Calculated properties

Calculations on the reaction O-H* + HfCl4 → O-HfCl3* + HCl at a full inhibitor layer of dichlorodimethylsilane (bound by SiMe2Cl2 + H* → SiC2H6Cl* + HCl; 3.3 per nm²), less one molecule per cell, on a-HfO₂ (6.7 OH/nm²) (1.19 nm² supercell) with r2SCAN+rVV10 (remark: one patch of a glass that a learned potential made) yield a Bader charge on the reacting O atom in the transition state of -1.30 e, a Bader charge on the reacting H atom in the transition state of 0.38 e, a Bader charge on the reacting Hf atom in the transition state of 2.48 e and a Bader charge on the reacting Cl atom in the transition state of -0.38 e. With r2SCAN+rVV10, we obtain for the reaction O-H* + Ru(tmm)(CO)3 → O-Ru(CO)3(tmm·H)* (Ru(tmm)(CO)3 = tricarbonyl(trimethylenemethane)ruthenium) at a full inhibitor layer of butylphosphonic acid (bound by BuPO3H2 → PC4H10O3* + H*; 2.8 per nm²) on wz-CoO(0001) with 5.7 bridging OH nm⁻², as a model of the native oxide on cobalt (1.40 nm² supercell) (remark: a surface atom is drawn up, over an unknown barrier; an unconfirmed saddle; other bonds change too) a Bader charge on the reacting O atom in the transition state of -1.21 e, a Bader charge on the reacting H atom in the transition state of 0.60 e, a Bader charge on the reacting Ru atom in the transition state of 0.97 e and a Bader charge on the reacting C atom in the transition state of -0.07 e. With r2SCAN+rVV10, we obtain for the reaction O-H* + HfCl4 → O-HfCl3* + HCl at a full inhibitor layer of phenol (bound by phenol + OH* → C6H5O* + H2O; 4.1 per nm²), less one molecule per cell, on a-SiO₂ (4.1 OH/nm²) (1.45 nm² supercell) (remark: one patch of a glass that a learned potential made; the slab has a lower form) a Bader charge on the reacting O atom in the transition state of -1.50 e, a Bader charge on the reacting H atom in the transition state of 0.47 e, a Bader charge on the reacting Hf atom in the transition state of 2.53 e and a Bader charge on the reacting Cl atom in the transition state of -0.50 e. With r2SCAN+rVV10, we obtain for the reaction MoCl5 → MoCl4* + Cl* at a full inhibitor layer of bis(dimethylamino)dimethylsilane (bound by SiMe2(NMe2)2 + H* → SiC4H12N* + C2H7N; 2.0 per nm²), less one molecule per cell, on amorphous MoO₃ with 4.1 OH/nm² (model of the native oxide on Mo) (1.46 nm² supercell) (remark: one patch of a glass that a learned potential made; the reference layer relaxed to a lower form) a Bader charge on the reacting O atom in the transition state of -1.01 e and a Bader charge on the reacting Cl atom in the transition state of -0.60 e. With r2SCAN+rVV10, we obtain for the reaction [C5H7O2]* + Zr(NMe2)4 → NMe2* + [C5H7O2]Zr(NMe2)3* (Zr(NMe2)4 = tetrakis(dimethylamido)zirconium) at a full inhibitor layer of acetylacetone (enol) (bound by Hacac + OH* → C5H7O2* + H2O; 3.0 per nm²) on hydroxylated monoclinic ZrO2(-111), with 4.5 bridging OH per nm² (1.33 nm² cell) (remark: an unconfirmed saddle) a Bader charge on the reacting O atom in the transition state of -1.28 e and a Bader charge on the reacting N atom in the transition state of -1.14 e. Calculations on the reaction RuO4 → RuO3* + O* at a full inhibitor layer of benzenethiol (bound by PhSH → C6H5S* + ½ H2; 1.9 per nm²) on bare (0001) face of ruthenium (1.57 nm² supercell) with r2SCAN+rVV10 (remark: an unconfirmed saddle; the inhibitors move aside, over an unknown barrier) yield a Bader charge on the reacting O atom in the transition state of -0.95 e. With r2SCAN+rVV10, we obtain for the reaction Ru(C5H5)* + H2 → RuH(C5H5)* + H* (with that H on an atom that held the fragment) on a-Al₂O₃ (7.2 OH nm⁻²) holding the O-Ru(C₅H₅)* left by the reaction of bis(cyclopentadienyl)ruthenium with O-H*, which releases cyclopentadiene (1.11 nm² supercell) (remark: one patch of a glass that a learned potential made; the slab has a lower form) a Bader charge on the reacting O atom in the transition state of -1.51 e and a Bader charge on the reacting Ru atom in the transition state of 0.69 e. With r2SCAN+rVV10, we obtain for the reaction [C8H17O3P]H* + MoO2Cl2 → [C8H17O3P]MoO2Cl* + HCl at a full inhibitor layer of octylphosphonic acid (bound by OctPO3H2 + NH2* → PC8H18O3* + NH3; 4.3 per nm²), less one molecule per cell, on amorphous Si3N4 with 4.3 NH2 and 4.3 NH per nm² (1.16 nm² cell) (remark: an unconfirmed saddle; one patch of a glass that a learned potential made; the reference layer relaxed to a lower form; the slab has a lower form) a Bader charge on the reacting O atom in the transition state of -1.47 e, a Bader charge on the reacting H atom in the transition state of 0.45 e, a Bader charge on the reacting Mo atom in the transition state of 2.63 e and a Bader charge on the reacting Cl atom in the transition state of -0.52 e. With r2SCAN+rVV10, we obtain for the reaction [C2H3O2]* + Ru(chd)(CO)3 → [C2H3O2]Ru(chd)(CO)2* + CO (Ru(chd)(CO)3 = tricarbonyl(1,3-cyclohexadiene)ruthenium) at a full inhibitor layer of acetic acid (bound by AcOH → C2H3O2* + ½ H2; 6.7 per nm²) on bare (111) face of copper (1.48 nm² supercell) (remark: an unconfirmed saddle) a Bader charge on the reacting O atom in the transition state of -1.25 e, a Bader charge on the reacting Ru atom in the transition state of 0.83 e and a Bader charge on the reacting C atom in the transition state of 1.15 e. With r2SCAN+rVV10, we obtain for the reaction O-H* + HfCp(NMe2)3 → O-Hf(C5H5)(NMe2)2* + HNMe2 (HfCp(NMe2)3 = (cyclopentadienyl)tris(dimethylamido)hafnium) on a-InGaZnO₄ (6.9 OH/nm²) (1.16 nm² supercell) (remark: one patch of a glass that a learned potential made; the slab has a lower form) a Bader charge on the reacting O atom in the transition state of -1.31 e, a Bader charge on the reacting H atom in the transition state of 0.60 e, a Bader charge on the reacting Hf atom in the transition state of 2.42 e and a Bader charge on the reacting N atom in the transition state of -1.23 e. With r2SCAN+rVV10, we obtain for the reaction C2H3O2* → CH3* + CO2 at a full inhibitor layer of acetic acid (bound by AcOH + OH* → C2H3O2* + H2O; 3.8 per nm²) on disordered RuO₂ layer on Ru(0001), with 3.8 OH per nm² (a model of ruthenium's native oxide) (1.57 nm² supercell) (remark: a structure isn't fully relaxed; its electronic state is in doubt; one patch of a glass that a learned potential made) a Bader charge on the reacting O atom in the transition state of -1.15 e. Calculations on the reaction O-H* + Hf(NMe2)4 → O-Hf(NMe2)3* + HNMe2 (Hf(NMe2)4 = tetrakis(dimethylamido)hafnium) at a full inhibitor layer of aniline (bound by aniline + OH* → C6H6N* + H2O; 3.3 per nm²) on hexagonal La₂O₃(0001) surface with a hydroxyl density of 10.0 OH/nm² (1.20 nm² supercell) with r2SCAN+rVV10 (remark: an unconfirmed saddle; the slab has a lower form; the surface has many forms, and lower ones may exist) yield a Bader charge on the reacting O atom in the transition state of -1.29 e, a Bader charge on the reacting H atom in the transition state of 0.53 e, a Bader charge on the reacting Hf atom in the transition state of 2.45 e and a Bader charge on the reacting N atom in the transition state of -1.26 e.